Simulation summary

LaBiCu2S4 in Pc
functional: DFT-PBE
energy of formation: -0.8 eV per atom

sodium tetrafluoroaurate(III) (NaAuF₄) in No. 140
functional: r2SCAN+rVV10
energy of formation: -1.9 eV per atom

dirubidium selenide (Rb₂Se) in No. 136
functional: DFT-PBE
energy of formation: -1.0 eV per atom

Cs₃As₃P₄ in No. 8
functional: DFT-r2SCAN
energy of formation: -0.5 eV per atom

PbBaRb₂ in No. 225
functional: r2SCAN+rVV10
energy of formation: -0.1 eV per atom

ZnPt₂K in No. 166
functional: r2SCAN+rVV10
energy of formation: -0.3 eV per atom

SnAlPd in No. 216
functional: DFT-r2SCAN
energy of formation: -0.5 eV per atom

Be₂Ir in No. 194
functional: DFT-PBE
energy of formation: -0.4 eV per atom

PtRh₂Ru in No. 119
functional: DFT-r2SCAN
energy of formation: 0.0 eV per atom

ZnAg₂Gd₂ in No. 127
functional: DFT-r2SCAN
energy of formation: -0.2 eV per atom

Mn₂Ba₅O₉ in No. 44
functional: PBE+U
energy of formation: -2.5 eV per atom

barium hydride iodide (BaHI) in No. 129
functional: DFT-r2SCAN
energy of formation: -1.4 eV per atom

Lu₂Ba₂S₅ in No. 38
functional: r2SCAN+rVV10
energy of formation: -2.4 eV per atom

Cr2Mn2Ge2N in I-4m2
functional: r2SCAN+rVV10
energy of formation: -0.3 eV per atom

K2SiH6 in Fm-3m
functional: DFT-PBE
energy of formation: -0.2 eV per atom

Li₄K₂Te₃ in No. 62
functional: DFT-r2SCAN
energy of formation: -1.2 eV per atom

sodium iron trifluoride (NaFeF₃) in No. 63
functional: r2SCAN+rVV10
energy of formation: -2.6 eV per atom

Fe₃Mg₄O₇ in No. 146
functional: r2SCAN+rVV10
energy of formation: -2.3 eV per atom

InSc₂KSe₄ in No. 10
functional: r2SCAN+rVV10
energy of formation: -1.6 eV per atom

Ca(HSO₄)₂·H₂O in No. 5
functional: r2SCAN+rVV10
energy of formation: -1.7 eV per atom

TaHf₃C₄ in No. 221
functional: DFT-PBE
energy of formation: -0.9 eV per atom

Be₂Mn₂CsAs₃ in No. 99
functional: r2SCAN+rVV10
energy of formation: -0.4 eV per atom

InSr₂BSe₅ in No. 26
functional: DFT-r2SCAN
energy of formation: -1.3 eV per atom

Tl₂IrLiH₆ in No. 164
functional: DFT-r2SCAN
energy of formation: -0.2 eV per atom